Computed values

KHSe [P21/m] by PET-MAD-S 1.6 (machine-learned potential) (remark: doubtful: it relaxed to a cell whose proportions differ from the given one's by over 8%) -> lowest optical phonon at the zone centre (negative if imaginary) 47.27 cm⁻¹
Hf6GeAs2 [P-62m], P-62m order with 50% unlike pairs by MVS -> density of states within about 0.4 eV of the Fermi level 0.319 states/eV per atom
Cs2MnF6 (cesium hexafluoromanganate(IV)) [P-3m1], +2% biaxial strain parallel to (0001) by r2SCAN meta-GGA -> largest spin moment on one atom 2.785 μB
Fe3PtNi2 [Cmmm], [001], [100] shear strain component = +3.6% by AM05 -> density of states within about 0.2 eV of the Fermi level 0.623 states/eV per atom, spin polarisation near the Fermi level -40.83 %, largest spin moment on one atom 2.682 μB